First-principles data

Q: What does RPBE//r²SCAN+rVV10 give for the reaction O-Hf(OMe)3* → O-HfH(OMe)2* + H2C=O (β-hydride elimination; following O-H* + Hf(OMe)4 → O-Hf(OMe)3* + MeOH; the grafted Hf is bonded to one O and one OH of the surface) on SiO2(101) surface (α-cristobalite) bearing 4.9 OH/nm² as single silanols (surface supercell of 1.63 nm²) (remark: not checked against measurements; the saddle may be that of another motion)?
A: The activation barrier is 2.55 eV, the barrier for the back reaction of the adsorbed products is 0.17 eV and the Ea,overall incl. desorption (largest energy increase from any state to a later one) is 2.62 eV.

Q: What does RPBE//r²SCAN+rVV10 give for the etch step (*Ge)(*Si)(*SiCl)SiCl + HCl(g) → (*Si)(*SiCl)SiCl2 + *GeH (HCl breaking the Si-Ge back bond; Ge in place of one of the site's Si neighbours) on Si(100)(2×1) with two Cl atoms per dimer (one on each Si) (in-plane cell area of 1.18 nm²) (remark: r2SCAN+rVV10 missed its lab check on barriers)?
A: The barrier height ΔE‡ above the adsorbed pre-reaction complex is 2.23 eV, the relative TS energy (separated reactants = 0) is 2.30 eV, the energy barrier for the reverse reaction is 1.20 eV and the effective activation energy Ea,eff (greatest rise from any state to any later state) is 2.30 eV.